Calculated properties

La5LuO9 [P3m1] by r²SCAN → calculated lowest direct bandgap 4.223 eV
Mg$_4$SnGeSi$_2$N$_8$ [#1], [001] axis strained by +2%, remaining dimensions unchanged by HSE06+D3(BJ) → calculated lowest direct bandgap 4.051 eV